{"compound": "tetragonal GaCuZnBeSe4", "space_group": "I-4, No. 82", "method": "LDA", "remark": "doubtful: it includes the strain energy of another functional's geometry", "excess enthalpy over a mechanical mixture of I-42m Be2CuGaSe4 and I-42m Zn2CuGaSe4 [meV per atom]": -3.092}